DFT results

1. Pb₄S₂SeTe (No. 8): DFT-PBEsol electron effective mass 0.49 electron masses
2. CsRb₄Cl₅ (No. 71): DFT-r2SCAN electron effective mass 0.43 electron masses
3. Li₂RhO₂F (No. 164): SOGGA11 electron effective mass 1.54 electron masses
4. Rb₂SrMgBi₂ (No. 115): DFT (LDA) electron effective mass 0.08 electron masses
5. BeZnGe₂N₄ (No. 82): DFT-r2SCAN electron effective mass 0.26 electron masses
6. CsHgBrCl₂ (No. 11): LAK electron effective mass 0.66 electron masses
7. Na₂LiN₉ (No. 12): DFT-PBEsol (remark: doubtful) electron effective mass 1.71 electron masses
8. HgGaAlSe₄ (No. 82): DFT-PBEsol electron effective mass 0.14 electron masses
9. AlGe2Sb (I-42d): DFT (LDA) electron effective mass 0.13 electron masses
10. SrPbMg₂O₂S₂ (No. 156): rVV10 electron effective mass 0.36 electron masses
11. Rb₂SiH₆ (No. 225): DFT-r2SCAN electron effective mass 0.45 electron masses
12. In₂AlP₂As (No. 156): N12 electron effective mass 0.10 electron masses
13. Rb₅NaO₂Te (No. 123): DFT-PBEsol electron effective mass 0.35 electron masses
14. Li₂BiSbS₄ (No. 10): DFT (LDA) electron effective mass 0.26 electron masses
15. Y₃Se₂SF₃ (No. 155): DFT-PBEsol electron effective mass 0.29 electron masses
16. LuTaO₄ (No. 36): OFR2 electron effective mass 1.73 electron masses
17. Cu₂InAlTe₄ (No. 82): optB88-vdW electron effective mass 0.05 electron masses
18. Ba₂SrIn₂As₄ (No. 12): DFT-r2SCAN electron effective mass 0.25 electron masses
19. LiTaOsSi (No. 216): DFT (LDA) electron effective mass 0.31 electron masses
20. K2NaSbO4 (I-4): DFT-r2SCAN electron effective mass 0.49 electron masses
21. InAl₂BAs₄ (No. 38): DFT-HSE06 electron effective mass 0.17 electron masses
22. AgCuCo₂O₄ (No. 187): HSE03 electron effective mass 0.76 electron masses
23. CaCdH₂O₂F₂ (No. 6): rMS-RPBEl electron effective mass 0.52 electron masses
24. CsLiCdO₂ (No. 156): r2SCAN+D4 electron effective mass 0.31 electron masses
25. Rb₃NaLiI₅ (No. 44): HISS electron effective mass 0.31 electron masses
26. MgCN2 (R-3m), at 8 GPa: DFT-r2SCAN electron effective mass 0.95 electron masses
27. RbNaSe (No. 129): DFT-r2SCAN electron effective mass 0.26 electron masses
28. Sr₂MoWO₈ (No. 82): DFT-r2SCAN (remark: doubtful) electron effective mass 3.80 electron masses
29. Sn₂PtS₆ (No. 12): rVV10 (remark: doubtful) electron effective mass 0.44 electron masses
30. ZnSiN₂ (No. 166), +2.4% strain applied along the [0001] axis: mBJ electron effective mass 0.48 electron masses
31. Al₃NPAs (No. 44): revTPSS electron effective mass 0.18 electron masses
32. InAl₄Sb₄As (No. 8): DFT-r2SCAN electron effective mass 0.25 electron masses